LAK on r2SCAN geometries predicts that an In atom (bonded to 5 O; to 6 O without the defect; 2.52 Å from the defect) at an O vacancy (charge +2; the missing O was bonded to 4 In; nearest metals In at 2.5 Å, In at 2.5 Å, In at 2.5 Å, In at 2.7 Å and In at 3.5 Å) in amorphous In2O3 (remark: such values missed their lab check, which had only other elements; a learned potential made the glass) has a ¹¹⁵In NQCC (C_Q) of -273 MHz. r2SCAN gives an In atom (bonded to 6 O; 3.73 Å from the defect) at interstitial H (charge -1; as H on metal; nearest metals Ga at 1.6 Å, Ga at 2.9 Å, In at 3.0 Å, Zn at 3.5 Å and Ga at 3.5 Å) in amorphous In-Ga-Zn oxide (In:Ga:Zn = 3:2:1) (remark: such values missed their lab check, which had only other elements; a learned potential made the glass; usually not the lowest form at this charge; the sign means little, as η is near 1) a ¹¹⁵In NQCC (C_Q) of 161 MHz and a η (EFG) of 0.94. HSE06 on r2SCAN geometries gives an In atom (bonded to 4 O; 3.25 Å from the defect) at an O vacancy holding one H (charge -1; as H on metal; the missing O was bonded to 3 In and 1 Ga; nearest metals In at 1.9 Å, Ga at 2.1 Å, In at 2.1 Å, In at 2.6 Å and In at 3.3 Å) in amorphous In-Ga oxide (In:Ga = 2:1) (remark: such values missed their lab check, which had only other elements; a learned potential made the glass; the structure isn't a minimum in HSE06; it may ionize in a larger cell; metals trap two of the electrons, and in HSE06 such forms are almost never as stable as charge +1) a ¹¹⁵In NQCC (C_Q) of 118 MHz. HSE06 on r2SCAN geometries predicts that an In atom (bonded to 5 O; 3.66 Å from the defect) at an O vacancy (charge +2; the missing O was bonded to 1 In and 2 Ga; nearest metals Ga at 1.9 Å, In at 2.2 Å, Ga at 2.3 Å, Ga at 3.2 Å and Ga at 3.3 Å) in amorphous indium-gallium oxide (1:5 In:Ga) (remark: such values missed their lab check, which had only other elements; a learned potential made the glass) has a ¹¹⁵In NQCC (C_Q) of 222 MHz.